DFT results

When an N dangling bond (backed by two Si) with added H near the interface of Si3N4 on the polar faces of GaN (2.5 Å into the amorphous Si3N4 from interface 2, the N face, (000-1), of GaN against Si3N4) is calculated with DFT-r2SCAN (remark: one site in one model; a lower structure may be missing; not checked against measurements), the E_b (>0 bound) vs. interstitial H at 1.8 Å in a-Si3N4, E_F at mid-gap of GaN is 0.06 eV and the binding energy of H relative to an interstitial H 1.8 Å into the amorphous Si3N4, E_F at the conduction-band minimum of GaN (positive = bound) is 0.40 eV.